DD-RSH-CAM predicts that interstitial W in 2H-MoS2 (space group P63/mmc) has a shortest W–S separation, defect charge +3 of 2.45 Å, a shortest W–S separation, defect charge +2 of 2.43 Å, a shortest W–S separation, defect charge +1 of 2.42 Å, a shortest W–S separation, defect charge 0 of 2.25 Å, a shortest W–S separation, defect charge -1 of 2.21 Å and a shortest W–S separation, defect charge -2 of 2.21 Å.
HSE06 gives W on Hf's site in 1T-HfS2 (space group P-3m1) a shortest W–S separation, defect charge -1 of 2.50 Å and a distance of the W atom from the lattice site, charge -1 of 0.00 Å.